Simulation summary

## Fe₂TeSO₈F₂ (C2), magnesium replacing iron (Mg_Fe), 1 out of 4
DFT (PBEsol) results
total magnetic moment per cell: 4 Bohr magnetons
largest local spin magnetic moment μ_spin: 3.695 Bohr magnetons

## LiMgAs(1 0 0) slab (P4/nmm), 7.9-Å-thick slab
rev-vdW-DF2 results
E_vac − E_VBM: 3.70 eV

## In₂SeS (P-3m1)
MACE-MPA-0+D3(BJ) (machine-learned potential) results
min. optical phonon freq. at Γ (imag. as negative): 20.49 cm⁻¹

## MgBeO₂(11-20) slab (P3m1), 4.5-Å-thick slab
SevenNet-l3i5 (machine-learned potential) results
surface formation energy: 0.77 J/m^2